| formula | space group | case | method | result |
|---|---|---|---|---|
| HfS2 | - | sheet | hybrid DFT (HSE06) | calculated direct band gap 3.014 eV |
| Li2O | P42/mnm, No. 136 | - | DD-PBE0 | calculated direct band gap 6.601 eV |
| Cd2Mg3Se5 | I-4m2 | - | r²SCAN0 | calculated direct band gap 3.438 eV |
| GeBiSbTe4 | - | 2D slab | GW (G0W0 from r²SCAN) | calculated direct band gap 0.951 eV |
| Li4H16Sb3PC4O12 | P1 | on the lattice of Li4H16As3PC4O12 | HSE06+D3 | calculated direct band gap 5.255 eV |
| Ba5BiPO2 | Cm, No. 8 | - | hybrid DFT (HSE06) | calculated direct band gap 1.758 eV |
| Na2PbZn2S4 | C2/m, No. 12 | - | hybrid DFT (HSE06) | calculated direct band gap 2.506 eV |
| ZrSnPt2Se8 | P1, No. 1 | +1% biaxial strain in the (001) plane | r²SCANh | calculated direct band gap 1.560 eV |
| GaAsO4 | P21/c, No. 14 | - | hybrid DFT (HSE06) | calculated direct band gap 3.073 eV |
| C5H4P2O3Se2 | P-1, No. 2 | - | HSE06+D3 | calculated direct band gap 2.638 eV; harmonic average of the effective mass of holes over crystal directions 2.152 m_0 |
| BaPbO2 | P4/mmm | - | r²SCAN+rVV10 | calculated direct band gap 0.849 eV |
| InGaAl3Sb5 | Cm, No. 8 | +1.6% biaxial strain in the (001) plane, other dimensions held | hybrid DFT (HSE06) | calculated direct band gap 1.119 eV |